DFT results

* Ba$_2$Cu$_3$ in R$\bar{3}$m, rhombohedral: MACE-MPA-0 (machine-learned potential) bulk modulus B 26 GPa
* Mg$_2$Pb$_3$ in R$\bar{3}$m, rhombohedral: EAM (force field) (remark: doubtful: it relaxed to a cell whose proportions differ from the given one's by over 8%) lowest zone-center optical phonon frequency (negative if imaginary) 24.73 cm-1
* Sr$_2$Ni$_3$AuZn$_4$ in Amm2, orthorhombic: PBEsol polycrystalline transverse sound velocity 1.879 km/s, elastic Debye temperature θ$_D$ 240.5 K
* K5AuP2 in R-3m: TPSSh calculated band gap 1.7 eV